Within r²SCAN+rVV10, GaCl on the hydroxylated (0001) face of alpha-phase Al2O3 bearing 15.3 bridging OH nm⁻² (adsorbed without dissociation, 0.73/nm²) (remark: not checked against measurements; partly dissociated, with a bond stretched by over 18%) is found to have an adsorption energy, negative when adsorption is favourable of -1.16 eV.
a metal-ferroelectric-metal stack of (001)-oriented P4mm BaTiO3 and Pt(001) electrodes at zero bias (17 cation planes thick, ending in TiO2, fcc Pt strained to fit the film, abrupt single-domain model) was studied in HSE06 band edges on the r²SCAN+rVV10 line-up (remark: this method missed its lab check; carriers spilled into the film in r2SCAN+rVV10, so barriers and fields reflect a pinned band edge, not the interface), where its electron barrier height for polarization directed away from the interface equals 0.71 eV, its electron injection barrier at the electrode to which the polarization points equals 0.10 eV, its hole Schottky barrier height with polarization pointing away from the interface equals 2.61 eV and its Φp (P pointing toward the interface) equals 3.22 eV.
Within r²SCAN+rVV10, an inhibitor layer of butylphosphonic acid (bound by BuPO3H2 → PC4H10O3* + ½ H2) on bare Pt(111) (1.67 nm² cell, 0.6 molecules per nm²) is found to have a work function of 4.94 eV.
The etch step (*O)3SiBr + HCl(g) → (*O)2SiBrCl + *OH (HCl breaking the Si-O back bond) on α-cristobalite SiO2(101) with 4.9 single silanols per nm² (1.63 nm² cell) was studied in r²SCAN+rVV10, where its highest occupied orbital energy of the initial slab on the absolute vacuum scale equals -7.97 eV, its E_LUMO − E_vac of the slab before reaction equals -1.59 eV and its Δμ⊥ per cell (initial surface → TS, outward positive) equals -0.12 e Å.